Simulation summary

Q: What does r2SCAN meta-GGA give for CdAg₁₇Pt₉ (R3m) (spin polarization neglected)?
A: The volume is 16 Å³/atom.

Task: estimate the r2SCAN meta-GGA result for CrAu4 (I4/m).
Answer: volume 17 Å³/atom

Task: estimate the r2SCAN meta-GGA result for Ba5Pt3 (C2/m).
Answer: volume 35 Å³/atom

Q: What does r2SCAN meta-GGA give for Bi₄ZnLa₂ (P-4m2)?
A: The volume is 31 Å³/atom.